{"compound": "Rh₂Au₃Zn₄ intermetallic", "space_group": "P3̄m1, No. 164", "system": "(101̄0) face, 11.1-Å-thick slab", "method": "hybrid DFT (HSE06)", "work function [eV]": 4.6}